Calculated properties

formula  space group  functional  remark  result
Al$_{2}$Ca$_{2}$S$_{2}$Se$_{3}$  P-3m1, #164  HSE06+D3(BJ)  -  electron effective mass 0.23 m₀
GaFePdHf  F-43m, #216  HSE06  not the ground state  D(E) averaged from about 0.2 eV below to about 0.2 eV above E$_{F}$ 0.435 states/eV per atom; DOS spin polarization near E$_{F}$ -7.97 %; G$_{H}$ 53.63 GPa; aggregate Young's modulus Y (VRH) 142.3 GPa; elastic modulus C$_{11}$ 187.3 GPa; elastic modulus C$_{12}$ 111.2 GPa